According to a collision-limit estimate on CCSD(T)//PBE0-D3(BJ), the gas-phase reaction [InMe2Cl]2 → 2 InMe2Cl (remark: not checked against measurements) has a maximum possible log10 k∞ at 200 °C, k∞ in s⁻¹ of 3.2, a maximum possible log10 k∞ at 300 °C, k∞ in s⁻¹ of 5.8 and a maximum possible log10 k∞ at 400 °C, k∞ in s⁻¹ of 7.7.